DFT results

| Crystal | Symmetry | Case | Theory | Result |
|---|---|---|---|---|
| Ti$_{4}$CSb$_{2}$P | P-3m1, #164 | - | r2SCAN | density of states within about 0.2 eV of the Fermi level 0.642 states/eV per atom |
| TaNbPd | P4/nmm | - | PBEsol | density of states within about 0.2 eV of the Fermi level 0.766 states/eV per atom; shear modulus (Hill average) 68.19 GPa; Young's modulus (Hill average) 184.5 GPa; elastic constant C11 282.3 GPa; elastic constant C12 188.2 GPa; elastic constant C13 158.7 GPa |
| AgAl | P4mm, #99 | - | AM05 | density of states within about 0.2 eV of the Fermi level 0.341 states/eV per atom |
| Ta$_{2}$GeC | P6$_{3}$/mmc, #194 | - | r2SCAN+SOC | density of states within about 0.2 eV of the Fermi level 0.274 states/eV per atom |
| NiAu | P4/nmm, #129 | - | AM05 | density of states within about 0.2 eV of the Fermi level 1.138 states/eV per atom; mean Fermi velocity 2.186 10⁵ m/s; spin polarisation near the Fermi level -63.30 %; largest spin moment on one atom 0.472 μB |
| La$_{2}$Pd$_{2}$PSbO$_{2}$ | P4mm, #99 | - | HSE06 | density of states within about 0.2 eV of the Fermi level 0.321 states/eV per atom |
| A15 Mo$_{3}$Sn | Pm-3n, #223 | - | rev-vdW-DF2 | density of states within about 0.2 eV of the Fermi level 0.572 states/eV per atom |
| SrMg$_{2}$In$_{2}$ | I4/mmm, #139 | - | HSE06 | density of states within about 0.2 eV of the Fermi level 0.394 states/eV per atom |
| ordered Sn$_{0.125}$Ge$_{0.625}$Si$_{0.25}$ | Cmm2, #35 | +4.5% biaxial strain in the (001) plane | r2SCAN | density of states within about 0.2 eV of the Fermi level 0.030 states/eV per atom; energy relative to the unstrained cell 36.30 meV/atom; mean in-plane stress, positive in tension 5.141 GPa |
| Hf3TiC4 | Cmmm | - | PBEsol | density of states within about 0.2 eV of the Fermi level 0.147 states/eV per atom; shear modulus (Hill average) 187.9 GPa; Young's modulus (Hill average) 450.7 GPa; Poisson's ratio (Hill average) 0.199; longitudinal speed of sound in a polycrystal 6.676 km/s; transverse speed of sound in a polycrystal 4.092 km/s |
| SrHfIr2Al | No. 119 | - | PBEsol | density of states within about 0.2 eV of the Fermi level 0.513 states/eV per atom; shear modulus (Hill average) 41.94 GPa; Young's modulus (Hill average) 113.2 GPa; elastic constant C11 163.0 GPa; elastic constant C12 96.17 GPa; elastic constant C13 103.6 GPa |
| Ir$_{7}$In | Fm-3m, #225 | - | LDA | density of states within about 0.2 eV of the Fermi level 0.742 states/eV per atom; shear modulus (Hill average) 188.1 GPa; Young's modulus (Hill average) 478.9 GPa; elastic constant C11 532.8 GPa; elastic constant C12 261.7 GPa; elastic constant C44 234.2 GPa |
| Zr$_{2}$WN | P6$_{3}$/mmc, #194 | - | HSE06 | density of states within about 0.2 eV of the Fermi level 0.543 states/eV per atom |
| LaIrP | I4$_{1}$md, #109 | - | r2SCAN | density of states within about 0.2 eV of the Fermi level 0.572 states/eV per atom |
| La$_{2}$Ir$_{2}$Ni | Immm, #71 | - | r2SCAN | density of states within about 0.2 eV of the Fermi level 0.459 states/eV per atom; Drude plasma energy (mean over directions) 3.127 eV; resistivity times mean free path, ρλ (mean over directions) 23.26 10⁻¹⁶ Ω m² |
| MoNiGe | P-6m2, #187 | - | PBEsol | density of states within about 0.2 eV of the Fermi level 1.095 states/eV per atom; mean Fermi velocity 2.417 10⁵ m/s; shear modulus (Hill average) 88.34 GPa; Young's modulus (Hill average) 234.4 GPa; elastic constant C11 344.9 GPa; elastic constant C12 204.1 GPa |